amorphous 2:3:1 indium-gallium-zinc oxide, O atom (bonded to 2 Ga and 2 Zn at 1.90 to 2.18 Å), pristine structure from quench run 4 by LAK on r2SCAN geometries (remark: such values missed their lab check; a learned potential made the glass) -> nuclear quadrupole coupling constant C_Q of ¹⁷O 3.35 MHz
amorphous 1:4:1 indium-gallium-zinc oxide, O atom (bonded to 2 Ga and 1 Zn; to 1 In, 2 Ga and 1 Zn without the defect; 2.59 Å from the defect) at interstitial H (charge -1; as a hydroxyl; nearest metals Zn at 2.4 Å, Ga at 2.5 Å, In at 2.6 Å, Zn at 2.7 Å and Zn at 2.7 Å) by HSE06 on r2SCAN geometries (remark: such values missed their lab check; a learned potential made the glass; it may ionize in a larger cell; metals trap two of the electrons, and in HSE06 such forms are almost never as stable as charge +1) -> nuclear quadrupole coupling constant C_Q of ¹⁷O 1.64 MHz
amorphous indium-gallium oxide (2:1 In:Ga), O atom (bonded to 3 In and 1 Ga at 1.93 to 2.41 Å), pristine structure from quench run 4 by r2SCAN with semicore states (remark: such values missed their lab check; a learned potential made the glass) -> nuclear quadrupole coupling constant C_Q of ¹⁷O -2.68 MHz
amorphous indium-gallium oxide (1:5 In:Ga), O atom (neighbours Ga at 1.90 Å (which has 4 O), Ga at 1.90 Å (3 O), Ga at 1.97 Å (5 O); 2.42 Å from the defect) at an O vacancy holding one H (charge -1; as H on metal; the missing O was bonded to 3 Ga; nearest metals Ga at 1.7 Å, Ga at 1.8 Å, Ga at 2.2 Å, In at 3.2 Å and Ga at 3.4 Å) by LAK on r2SCAN geometries (remark: such values missed their lab check; a learned potential made the glass; metals trap two of the electrons, and in HSE06 such forms are almost never as stable as charge +1) -> nuclear quadrupole coupling constant C_Q of ¹⁷O 5.98 MHz, quadrupole asymmetry parameter η 0.66
amorphous indium-zinc oxide (1:2 In:Zn), O atom (bonded to 2 In and 1 Zn; 2.85 Å from the defect) at an O vacancy (charge 0; the missing O was bonded to 3 In and 2 Zn; nearest metals Zn at 1.6 Å, In at 1.9 Å, In at 2.4 Å, Zn at 2.4 Å and In at 2.7 Å) by LAK on r2SCAN geometries (remark: such values missed their lab check; a learned potential made the glass; includes a lasting rearrangement of the glass) -> nuclear quadrupole coupling constant C_Q of ¹⁷O -3.10 MHz
amorphous indium-zinc oxide (5:1 In:Zn), O atom (bonded to 4 In at 2.07 to 2.36 Å), pristine structure from quench run 4 by r2SCAN with semicore states (remark: such values missed their lab check; a learned potential made the glass) -> nuclear quadrupole coupling constant C_Q of ¹⁷O 1.93 MHz
amorphous 1:2:1 indium-gallium-zinc oxide, O atom (bonded to 1 In, 2 Ga and 1 Zn at 1.90 to 2.19 Å), pristine structure from quench run 8 by LAK on r2SCAN geometries (remark: such values missed their lab check; a learned potential made the glass) -> nuclear quadrupole coupling constant C_Q of ¹⁷O -1.09 MHz
amorphous 1:3:6 indium-gallium-zinc oxide, O atom (bonded to 3 Zn; 3.55 Å from the defect) at interstitial H (charge -1; as a hydroxyl; nearest metals Ga at 2.3 Å, Zn at 2.3 Å, Zn at 2.6 Å, Zn at 2.7 Å and Zn at 2.8 Å) by r2SCAN (remark: such values missed their lab check; a learned potential made the glass; metals trap two of the electrons, and in HSE06 such forms are almost never as stable as charge +1; the sign means little, as η is near 1) -> nuclear quadrupole coupling constant C_Q of ¹⁷O -2.88 MHz, quadrupole asymmetry parameter η 0.99
amorphous gallium-zinc oxide (2:1 Ga:Zn), O atom (bonded to 2 Ga and 1 Zn; 3.62 Å from the defect) at interstitial H (charge +1; as a hydroxyl; nearest metals Ga at 2.3 Å, Zn at 2.5 Å, Zn at 2.5 Å, Ga at 2.9 Å and Ga at 3.1 Å) by r2SCAN (remark: such values missed their lab check; a learned potential made the glass) -> nuclear quadrupole coupling constant C_Q of ¹⁷O 4.62 MHz, quadrupole asymmetry parameter η 0.38
amorphous indium-zinc oxide (2:1 In:Zn), O atom (bonded to 3 In at 2.04 to 2.15 Å), pristine structure from quench run 6 by LAK on r2SCAN geometries (remark: such values missed their lab check; a learned potential made the glass) -> nuclear quadrupole coupling constant C_Q of ¹⁷O 5.58 MHz
amorphous gallium-zinc oxide (1:1 Ga:Zn), O atom (bonded to 1 Ga and 2 Zn at 1.81 to 1.91 Å), pristine structure from quench run 7 by LAK on r2SCAN geometries (remark: such values missed their lab check; a learned potential made the glass) -> nuclear quadrupole coupling constant C_Q of ¹⁷O 4.42 MHz
amorphous gallium-zinc oxide (5:1 Ga:Zn), O atom (bonded to 3 Ga; 2.72 Å from the defect) at an O vacancy holding one H (charge +1; as H on metal; the missing O was bonded to 2 Ga and 1 Zn; nearest metals Ga at 1.6 Å, Zn at 2.3 Å, Ga at 2.8 Å, Ga at 2.8 Å and Ga at 3.2 Å) by HSE06 on r2SCAN geometries (remark: such values missed their lab check; a learned potential made the glass) -> nuclear quadrupole coupling constant C_Q of ¹⁷O 6.49 MHz